Simulation summary

## Fe$_4$Co$_8$AlSi$_3$ (space group R-3m)
r²SCAN results
resistivity–mean free path product along the worst axis: 19.3 ×10⁻¹⁶ Ω m²
degree of spin polarization of the current: 100 %

## Ti6AlGe (space group P-6m2)
r²SCAN results
resistivity–mean free path product along the worst axis: 29.2 ×10⁻¹⁶ Ω m²